{"compound": "Sc3Co6ZnIn2", "space_group": "C2/m", "method": "AM05", "remark": "doubtful: it includes the strain energy of another functional's geometry", "heat of formation [eV atom⁻¹]": -0.21}